bare Mo(110), reaction C6H6 → C6H5* + H* (by C-H scission), 1.12 nm² cell by r²SCAN+rVV10 → C–H separation at the saddle point for the bond that breaks 1.67 Å, lower bound on the magnitude of the imaginary vibrational frequency at the transition state 1106 1/cm, zero-point vibrational energy (ZPVE) correction to the transition-state energy vs separated reactants -0.28 eV